First-principles data

crystal & symmetry & functional & bulk modulus B$_0$ [GPa] \\
\hline
SnGeSi2O8 & P-1 & DFT-PBEsol & 245 \\
AlBPSb & I2$_1$2$_1$2$_1$ & MACE-MPA-0 (machine-learned potential) & 79 \\
HfN$_2$Zr & P4/mmm & DFT-PBEsol & 281 \\
AsCa$_2$P$_5$ & Cm & PET-OMAD-S (machine-learned potential) & 51 \\
NiRhCuAl & Pmm2 & MACE-MPA-0 (machine-learned potential) & 163 \\
InN$_2$Sc & P4/mmm & PET-MAD-S 1.6 (machine-learned potential) & 195 \\
GeO$_8$SiSn$_2$ & Imm2 & MACE-MPA-0 (machine-learned potential) & 191 \\
CoCuNi$_2$ & Pmm2 & EAM (force field) & 168 \\